CdS (F-43m), in shear on (111) along [11-2], other stresses relaxed
functional: PBEsol
remark: not checked against measurements; another distortion may set in much earlier
engineering shear strain at the peak stress: 42 %

W (Pm-3n, cubic), A15 structure, (001)[010] shear, all other stress components relaxed
functional: RPBE
remark: not checked against measurements
engineering shear strain at the peak stress: 28 %

KTaO3 (Pm-3m, cubic), cubic perovskite, (110)[1-10] shear, remaining stress components relaxed
functional: r2SCAN
remark: not checked against measurements; in r2SCAN an instability sets in before the peak
engineering shear strain at the peak stress: 28 %

Ag (Fm-3m, cubic), fully relaxed (001)[110] shear deformation
functional: RPBE
remark: not checked against measurements; in r2SCAN an instability sets in before the peak
engineering shear strain at the peak stress: 21 %

Zr (P6_3/mmc, hexagonal), fully relaxed (0001)[2-1-10] shear deformation
functional: PBEsol
remark: not checked against measurements
engineering shear strain at the peak stress: 15.2 %

Ni3Al (Pm-3m, cubic), AuCu₃-type structure, shear strain on (111) in [-1-12], with all other stresses allowed to relax
functional: r2SCAN
remark: not checked against measurements; in PBEsol an instability sets in before the peak
engineering shear strain at the peak stress: 28 %

TiB2 (P6/mmm), AlB2-type structure, in shear on (0001) along [2-1-10], other stresses relaxed
functional: r2SCAN
remark: not checked against measurements
engineering shear strain at the peak stress: 28 %

TaC (Fm-3m, cubic), fully relaxed (111)[11-2] shear deformation
functional: RPBE
remark: not checked against measurements; in r2SCAN an instability sets in before the peak
engineering shear strain at the peak stress: 45.5 %

PdSi (Pnma), MnP-type structure, axes b < a < c, in shear on (001) along [010], other stresses relaxed
functional: PBEsol
remark: not checked against measurements; the structure may change to another form before the highest stress; in r2SCAN an instability sets in before the peak
engineering shear strain at the peak stress: 26.2 %

Ga2O3 (R-3c, rhombohedral), α-Al2O3 structure type, shear plane (0001), shear direction [-1100], other σ_ij = 0
functional: PBEsol
remark: not checked against measurements; in r2SCAN an instability sets in before the peak
engineering shear strain at the peak stress: 21 %

SiO2 (P41212), α-cristobalite structure, in shear on (010) along [100], other stresses relaxed
functional: RPBE
remark: not checked against measurements; in r2SCAN an instability sets in before the peak; the crystal gives way abruptly
engineering shear strain at the peak stress: 56.9 %

Cu (Fm-3m), in shear on (111) along [1-10], other stresses relaxed
functional: r2SCAN
remark: not checked against measurements
engineering shear strain at the peak stress: 12.2 %

WC (P-6m2, hexagonal), WC-type phase, under pure shear stress on (11-20) along [0001]
functional: PBEsol
remark: not checked against measurements
engineering shear strain at the peak stress: 21 %

BeSe (F-43m, cubic), fully relaxed (111)[-1-12] shear deformation
functional: RPBE
remark: not checked against measurements
engineering shear strain at the peak stress: 28 %

HfS2 (P-3m1), 1T polytype, in shear on (0001) along [1-100], other stresses relaxed
functional: optB88-vdW
remark: not checked against measurements; the indices depend on the axes' setting, which may be turned 180° about c from the usual one
engineering shear strain at the peak stress: 8.8 %

Ru (Fm-3m, cubic), fully relaxed (001)[110] shear deformation
functional: PBEsol
remark: not checked against measurements; in r2SCAN an instability sets in before the peak
engineering shear strain at the peak stress: 21 %

LiF (Fm-3m, cubic), fully relaxed (110)[1-10] shear deformation
functional: RPBE
remark: not checked against measurements; in r2SCAN an instability sets in before the peak
engineering shear strain at the peak stress: 21 %

NbSi2 (P6_222, hexagonal), C40 structure, (0001)[01-10] shear, all other stress components relaxed
functional: RPBE
remark: not checked against measurements
engineering shear strain at the peak stress: 20.1 %

FeAl (Pm-3m, cubic), fully relaxed (110)[001] shear deformation
functional: r2SCAN
remark: not checked against measurements; a lower, probably false magnetic state was set aside; run without spin, though a magnetic state lies lower at the highest stress; in r2SCAN an instability sets in before the peak
engineering shear strain at the peak stress: 28 %